DFT results

Q: What does r2SCAN+D4 give for the point defect V_Se⁰ (next to 3 Hg and 1 Mg) in magnesium mercury selenide (MgHgSe₂) (Pmn2₁, #31) (32-atom supercell, referenced to the pure elements)?
A: The formation energy is 1.99 eV.

Task: estimate the HSE06 result for a neutral Si vacancy (site 2 of 4) in TaSi2C3 (Cm) (36-atom cell, from the pure elements) (remark: doubtful: it includes the strain energy of another functional's geometry).
Answer: formation energy 2.77 eV